DFT results

* (001)-oriented HfO₄W surface (space group P2₁, no. 4), 10.3 Å slab: DFT-PBEsol surface energy per unit area 2.29 J m⁻²
* (112̄0)-oriented trigonal O₂SY₂ surface, 3.8 Å slab: vdW-DF-cx (remark: doubtful: it includes the strain energy of another functional's geometry) surface energy per unit area 1.39 J m⁻²
* (100)-oriented ordered AlP₀.₅As₀.₅ surface (space group Pmn2₁, no. 31), 5.9 Å slab: DFT (LDA) (remark: doubtful: it includes the strain energy of another functional's geometry) surface energy per unit area 1.04 J m⁻²
* (0001)-oriented alpha-quartz O₂Si surface (space group P3₂21, no. 154), 16.3 Å slab: PBE+D3(BJ) (remark: doubtful: it includes the strain energy of another functional's geometry) surface energy per unit area 2.33 J m⁻² [experiment: O2Si (quartz, P3121): mean surface energy 0.78 J/m² (powder)]
* (110)-oriented Co₂SiV surface (space group Fm3̄m, no. 225), 4.0 Å slab: SevenNet-0 (machine-learned potential) surface energy per unit area 1.77 J m⁻²
* NiAgAl2 (space group C2/m), (010) surface, 4.3 Å film: EAM (force field) surface energy per unit area 1.34 J m⁻²
* GaAlP2 (space group R3m), (11-20) surface, 3.9 Å film: DFT-PBE surface energy per unit area 0.64 J m⁻²
* (100)-oriented O₄TiV surface (space group Pmn2₁, no. 31), 7.4 Å slab: PBEsol+U (remark: doubtful: it includes the strain energy of another functional's geometry) surface energy per unit area 0.62 J m⁻²
* (110)-oriented γ-Ni surface, 3.7 Å slab: MEAM (force field) surface energy per unit area 1.96 J m⁻² [experiment: Ni (Fm-3m): mean surface energy 2.3 J/m²]
* (101)-oriented Ge₄Pt surface (space group P4/nbm, no. 125), 7.6 Å slab: DFT-PBEsol surface energy per unit area 0.72 J m⁻²
* (112̄0)-oriented AsGaInSb surface (space group P3m1, no. 156), 8.7 Å slab: SCAN (remark: doubtful: it includes the strain energy of another functional's geometry) surface energy per unit area 0.48 J m⁻²
* W3Ge2Si4 (space group Fmm2), (100) surface, 9.2 Å film: DFT-PBE (remark: doubtful: it includes the strain energy of another functional's geometry) surface energy per unit area 2.03 J m⁻²
* HfTiN2 (space group C2/m), (010) surface, 4.6 Å film: DFT-PBE (remark: doubtful: it includes the strain energy of another functional's geometry) surface energy per unit area 2.86 J m⁻²
* (010)-oriented Mo₂W surface (space group Fmmm, no. 69), 8.9 Å slab: EAM (force field) surface energy per unit area 2.31 J m⁻²
* (112̄0)-oriented C₂CrTi surface (space group R3̄m, no. 166), 7.3 Å slab: MACE-MPA-0 (machine-learned potential) surface energy per unit area 2.71 J m⁻²
* (001)-oriented Bi₂Ca surface (space group Cmcm, no. 63), 11.3 Å slab: DFT-PBEsol surface energy per unit area 0.65 J m⁻²
* (010)-oriented PtSi₂Zr surface (space group Pmc2₁, no. 26), 6.9 Å slab: PET-OMat-S (machine-learned potential) surface energy per unit area 2.06 J m⁻²
* (0001)-oriented Cu₃Sn surface (space group P6₃/mmc, no. 194), 8.6 Å slab: DFT-PBE surface energy per unit area 0.88 J m⁻²
* blue gold (AuIn₂), (110)-oriented surface, 11.5 Å slab: DFT-PBE (remark: doubtful: it includes the strain energy of another functional's geometry) surface energy per unit area 0.55 J m⁻²
* (101̄0)-oriented HfN surface (space group P6₃/mmc, no. 194), 10.8 Å slab: vdW-DF-C09 (remark: doubtful: it includes the strain energy of another functional's geometry) surface energy per unit area 2.75 J m⁻²
* (110)-oriented fluorite-type CoSi₂ surface (space group Fm3̄m, no. 225), 3.8 Å slab: DFT-PBE (remark: doubtful: it includes the strain energy of another functional's geometry) surface energy per unit area 1.65 J m⁻²
* (010)-oriented MoO₅W surface (space group Amm2, no. 38), 3.7 Å slab: vdW-DF2 (remark: doubtful: it includes the strain energy of another functional's geometry) surface energy per unit area 0.52 J m⁻²
* (110)-oriented B1 PbSe surface, 13.1 Å slab: SevenNet-l3i5 (machine-learned potential) surface energy per unit area 0.26 J m⁻²
* (001)-oriented rocksalt BrNa surface, 14.8 Å slab: DFT-PBE (remark: doubtful: it includes the strain energy of another functional's geometry) surface energy per unit area 0.11 J m⁻² [experiment: surface energy 0.178 J/m² ((001) face, extrapolated to 0 K, cleavage or contact angle)]